BaO3Sr2 (#70) | diffusion Monte Carlo on cohesion (with LDA's fixed nodes) | cohesive energy by diffusion Monte Carlo 5.13 eV per atom
Ni2PbSc2 (#65) | r²SCAN | shear modulus 30 GPa | Young's modulus 80 GPa
CoSn3 (Cmce) | r²SCAN+rVV10 | volume 20.6 Å³ per atom
Gd3YO6 (R-3) | r²SCAN | largest atomic moment 6.84 μB | magnetisation 0.00 T | lead of parallel spins over the best other order -4 meV per magnetic atom
stannite BeCu2S4Sn | r²SCAN | formation energy -0.61 eV per atom
ErMg3Ni8 (10-17) surface (#160), ISPIN = 1 | r²SCAN | surface energy 1.89 J/m²
MnSnTe4Tl2 (#121) | r²SCAN+rVV10 | largest atomic moment 4.39 μB | magnetisation 0.00 T | lead of parallel spins over the best other order -17 meV per magnetic atom
BiS6Sb3 (#11) | r²SCAN+rVV10 | bulk modulus 34 GPa